| Formula | Symmetry | Case | Functional | DOS near EF (about ±0.4 eV) [states/eV per atom] |
|---|---|---|---|---|
| AlGa₈Pd₆ | R3̄, no. 148 | neutral V_Pd defect, 30-atom cell | HSE06 | 0.223 |
| Pb₂Ag₅O₆ | P3̄1m, no. 162 | neutral Heᵢ defect, 39-atom cell | PBEsol | 0.104 |